Computed values

Formula  Symmetry  System  Functional  Remark  Result
Mg2CdHgTe4  I-4  -  SevenNet-0 (machine-learned potential)  -  C44 15.46 GPa; Voigt-Reuss-Hill Poisson ratio ν_VRH 0.360; longitudinal wave velocity of the polycrystalline aggregate 3.174 km/s; speed of sound (shear waves, polycrystal) 1.484 km/s; elastic-constant Debye temperature T_D 151.3 K
Zr2CSn  No. 166  -  DFT (PBEsol)  -  electrical resistivity at 300 K 26.2 μΩ cm
Pd3Sr2Ge  No. 166  -  HSEsol  -  C33 159.7 GPa; C44 11.83 GPa; Voigt-Reuss-Hill Poisson ratio ν_VRH 0.367; longitudinal wave velocity of the polycrystalline aggregate 3.916 km/s; speed of sound (shear waves, polycrystal) 1.794 km/s; elastic-constant Debye temperature T_D 222.7 K
AgLiY2Sr2Se6  No. 38  -  DFT (PBEsol)  -  theoretical minimum direct band gap 1.575 eV
molybdenum diarsenide  No. 12  -1.6% biaxial strain in the (001) plane  PET-MAD-S 1.6 (machine-learned potential)  -  softest optical mode frequency at q = 0 (negative if unstable) 140.7 1/cm
manganese metasilicate  No. 51  -  TASK  not the ground state  electron effective mass 0.47 mₑ
ScLuSi2O7  No. 5  -  hybrid DFT (HSE06)  -  theoretical minimum direct band gap 6.708 eV
Mo2SnS5Se  No. 8  -  r²SCAN+rVV10  -  E_form -0.72 eV per atom
TiMo4AlC2  P-6m2  -  MACE-MPA-0 (machine-learned potential)  -  atomic volume 13.4 Å^3/atom
CuKS  No. 63  -  DFT (r2SCAN)  -  maximum zone-centre phonon frequency ω_max of the modelled cell 317.4 1/cm
CdPd3  No. 166  -  optPBE-vdW  -  atomic volume 16.5 Å^3/atom
In4CdP4Se  No. 160  -  hybrid DFT (HSE06)  -  theoretical minimum direct band gap 1.215 eV